| crystal | space group | system | functional | remark | result |
|---|---|---|---|---|---|
| PtZrSSe₃ | - | 2D sheet, +1.5% biaxial strain in its plane | DFT (PBEsol) | doubtful | electron affinity 4.8 eV |
| hcp gold | P6₃/mmc, hexagonal | +0.5% biaxial strain in the (11-20) plane | PBEsol+D3 | doubtful | density of states within about 0.2 eV of the Fermi level 0.315 states/eV per atom |